amorphous InGaO_x (In/Ga = 2/1), In atom (bonded to 6 O; to 5 O without the defect; 2.72 Å from the defect) at an O vacancy holding one H (charge +1; as H on metal; the missing O was bonded to 2 In and 2 Ga; nearest metals Ga at 1.8 Å, Ga at 2.6 Å, In at 2.7 Å, Ga at 3.5 Å and Ga at 3.5 Å)
functional: HSE06 on r2SCAN geometries
remark: such values missed their lab check, which had only other elements; a learned potential made the glass; includes a lasting rearrangement of the glass
quadrupole coupling C_Q of ¹¹⁵In: -430 MHz

amorphous In2O3, In atom (bonded to 5 O at 2.06 to 2.20 Å), defect-free, quenched sample 7
functional: r2SCAN with semicore states
remark: such values missed their lab check, which had only other elements; a learned potential made the glass
quadrupole coupling C_Q of ¹¹⁵In: 204 MHz

a-InGaZnO (In:Ga:Zn = 3:2:1), In atom (with a share of the trapped electrons; neighbours O at 2.27, 2.29, 2.31 and 2.42 Å; nearest metal Ga at 2.85 Å; 1.67 Å from the defect) at an O vacancy holding one H (charge -1; as H on metal; the missing O was bonded to 1 In, 1 Ga and 1 Zn; nearest metals In at 1.7 Å, Ga at 1.8 Å, Ga at 2.7 Å, Ga at 3.1 Å and In at 3.7 Å)
functional: DFT (r2SCAN)
remark: such values missed their lab check, which had only other elements; a learned potential made the glass; metals trap two of the electrons, and in HSE06 such forms are almost never as stable as charge +1; includes a lasting rearrangement of the glass
quadrupole coupling C_Q of ¹¹⁵In: -237 MHz
field-gradient asymmetry η: 0.24

amorphous form of InGaZnO4, In atom (bonded to 5 O and 1 H; to 5 O without the defect; 2.24 Å from the defect) at an O vacancy with one H 4.1 Å away (charge -1; as H on metal; the missing O was bonded to 2 Ga and 1 Zn; the metals nearest to the vacant site are In at 2.0 Å, In at 2.1 Å, In at 2.4 Å, Ga at 2.8 Å and Ga at 3.5 Å)
functional: DFT (r2SCAN)
remark: such values missed their lab check, which had only other elements; a learned potential made the glass; it may ionize in a larger cell; metals trap two of the electrons, and in HSE06 such forms are almost never as stable as charge +1
quadrupole coupling C_Q of ¹¹⁵In: -169 MHz
field-gradient asymmetry η: 0.51

a-InGaZnO (In:Ga:Zn = 4:1:1), In atom (bonded to 5 O; to 6 O without the defect; 2.37 Å from the defect) at an O vacancy (charge +2; the missing O was bonded to 3 In; nearest metals In at 2.3 Å, In at 2.4 Å, In at 2.8 Å, In at 3.6 Å and In at 3.6 Å)
functional: HSE06 on r2SCAN geometries
remark: such values missed their lab check, which had only other elements; a learned potential made the glass; includes a lasting rearrangement of the glass; the sign means little, as η is near 1
quadrupole coupling C_Q of ¹¹⁵In: 199 MHz

amorphous InZnO_x (In/Zn = 1/2), In atom (bonded to 6 O; 3.56 Å from the defect) at an O vacancy holding one H (charge -1; as H on metal; the missing O was bonded to 4 Zn; nearest metals Zn at 1.8 Å, Zn at 1.8 Å, Zn at 2.0 Å, Zn at 2.1 Å and Zn at 2.9 Å)
functional: HSE06 on r2SCAN geometries
remark: such values missed their lab check, which had only other elements; a learned potential made the glass; it may ionize in a larger cell; metals trap two of the electrons, and in HSE06 such forms are almost never as stable as charge +1
quadrupole coupling C_Q of ¹¹⁵In: 233 MHz

amorphous InZnO_x (In/Zn = 5/1), In atom (bonded to 6 O at 2.17 to 2.33 Å), quenched, defect-free, sample ID 6
functional: r2SCAN with semicore states
remark: such values missed their lab check, which had only other elements; a learned potential made the glass
quadrupole coupling C_Q of ¹¹⁵In: 206 MHz

a-InGaZnO (In:Ga:Zn = 1:3:6), In atom (bonded to 5 O; 3.73 Å from the defect) at an O vacancy with one H 4.0 Å away (charge -1; as H on metal; the missing O was bonded to 2 Ga and 2 Zn; the metals nearest to the vacant site are Ga at 1.3 Å, Zn at 1.8 Å, Zn at 2.0 Å, Zn at 3.1 Å and Ga at 3.6 Å)
functional: LAK on r2SCAN geometries
remark: such values missed their lab check, which had only other elements; a learned potential made the glass; metals trap two of the electrons, and in HSE06 such forms are almost never as stable as charge +1; includes a lasting rearrangement of the glass
quadrupole coupling C_Q of ¹¹⁵In: 248 MHz

amorphous InGaO_x (In/Ga = 3/1), In atom (neighbours O at 2.16, 2.18, 2.21, 2.29, 2.39 and 2.60 Å; H at 1.84 Å; nearest metal In at 3.28 Å; 1.84 Å from the defect) at interstitial H (charge -1; as H on metal; nearest metals In at 1.8 Å, In at 2.1 Å, In at 2.3 Å, In at 2.8 Å and In at 3.5 Å)
functional: DFT (r2SCAN)
remark: such values missed their lab check, which had only other elements; a learned potential made the glass; usually not the lowest form at this charge; the sign means little, as η is near 1
quadrupole coupling C_Q of ¹¹⁵In: 227 MHz
field-gradient asymmetry η: 0.90

amorphous In-Ga-Zn oxide (In:Ga:Zn = 2:3:1), In atom (bonded to 5 O; 3.14 Å from the defect) at interstitial H (charge -1; as a hydroxyl; nearest metals Ga at 2.4 Å, Ga at 2.8 Å, Zn at 2.8 Å, In at 2.9 Å and In at 3.1 Å)
functional: HSE06 on r2SCAN geometries
remark: such values missed their lab check, which had only other elements; a learned potential made the glass; it may ionize in a larger cell; metals trap two of the electrons, and in HSE06 such forms are almost never as stable as charge +1; includes a lasting rearrangement of the glass
quadrupole coupling C_Q of ¹¹⁵In: 136 MHz

amorphous InZnO_x (In/Zn = 1/1), In atom (neighbours O at 2.04, 2.08, 2.09 and 2.16 Å; nearest metal Zn at 3.06 Å; 2.76 Å from the defect) at interstitial H (charge +1; as a hydroxyl; nearest metals In at 2.6 Å, In at 2.6 Å, In at 2.8 Å, Zn at 2.9 Å and Zn at 3.1 Å)
functional: DFT (r2SCAN)
remark: such values missed their lab check, which had only other elements; a learned potential made the glass
quadrupole coupling C_Q of ¹¹⁵In: -261 MHz
field-gradient asymmetry η: 0.88

amorphous In-Ga-Zn oxide (In:Ga:Zn = 1:3:2), In atom (bonded to 6 O; 2.78 Å from the defect) at interstitial H (charge -1; as a hydroxyl; nearest metals Ga at 2.3 Å, Zn at 2.4 Å, Zn at 2.7 Å, In at 2.8 Å and Ga at 2.8 Å)
functional: HSE06 on r2SCAN geometries
remark: such values missed their lab check, which had only other elements; a learned potential made the glass; metals trap two of the electrons, and in HSE06 such forms are almost never as stable as charge +1; includes a lasting rearrangement of the glass
quadrupole coupling C_Q of ¹¹⁵In: 224 MHz

a-InGaZnO (In:Ga:Zn = 5:1:6), In atom (bonded to 5 O; 3.61 Å from the defect) at an O vacancy (charge 0; the missing O was bonded to 2 In and 1 Ga; nearest metals In at 1.6 Å, Ga at 1.7 Å, In at 2.4 Å, Zn at 3.3 Å and In at 3.6 Å)
functional: HSE06 on r2SCAN geometries
remark: such values missed their lab check, which had only other elements; a learned potential made the glass; it may ionize in a larger cell
quadrupole coupling C_Q of ¹¹⁵In: 314 MHz

amorphous In-Ga oxide (In:Ga = 1:2), In atom (with a share of the trapped electrons; neighbours O at 2.17, 2.23, 2.32 and 2.55 Å; nearest metal In at 2.86 Å; 4.03 Å from the defect) at an O vacancy holding one H (charge -1; as H on metal; the missing O was bonded to 3 Ga; nearest metals Ga at 1.9 Å, Ga at 2.1 Å, Ga at 2.4 Å, Ga at 2.7 Å and Ga at 3.4 Å)
functional: HSE06 on r2SCAN geometries
remark: such values missed their lab check, which had only other elements; a learned potential made the glass; it may ionize in a larger cell; metals trap two of the electrons, and in HSE06 such forms are almost never as stable as charge +1
quadrupole coupling C_Q of ¹¹⁵In: 172 MHz
field-gradient asymmetry η: 0.42

amorphous InZnO_x (In/Zn = 2/1), In atom (bonded to 5 O; 3.65 Å from the defect) at an O vacancy holding one H (charge -1; as H on metal; the missing O was bonded to 3 In and 1 Zn; nearest metals In at 1.9 Å, In at 2.1 Å, In at 2.6 Å, Zn at 2.7 Å and In at 2.9 Å)
functional: DFT (r2SCAN)
remark: such values missed their lab check, which had only other elements; a learned potential made the glass; it may ionize in a larger cell; metals trap two of the electrons, and in HSE06 such forms are almost never as stable as charge +1
quadrupole coupling C_Q of ¹¹⁵In: 196 MHz
field-gradient asymmetry η: 0.60

a-InGaZnO (In:Ga:Zn = 10:1:1), In atom (neighbours O at 2.09, 2.09, 2.12, 2.18, 2.32 and 2.35 Å; nearest metal Ga at 3.03 Å; 2.92 Å from the defect) at interstitial H (charge +1; as a hydroxyl; nearest metals In at 2.8 Å, In at 2.9 Å, In at 2.9 Å, In at 3.0 Å and In at 3.0 Å)
functional: HSE06 on r2SCAN geometries
remark: such values missed their lab check, which had only other elements; a learned potential made the glass; includes a lasting rearrangement of the glass
quadrupole coupling C_Q of ¹¹⁵In: -143 MHz
field-gradient asymmetry η: 0.74